DFT results

crystal	case	method	remark	intrinsic-atomic-orbital (IAO) charge of Si (ground state) [e]
Si(111)–SiO$_{2}$ interface	Si atom (bonded to 1 H at 1.52 Å, 1 O at 1.69 Å and 3 Si at 2.36 to 2.49 Å; bonded to the added H; 0.4 Å into the Si from the interface) at interstitial H (charge -1; 0.6 Å into the amorphous SiO2 from the interface) in a stack	HSE	one small model of the interface; a lower structure may be missing	0.57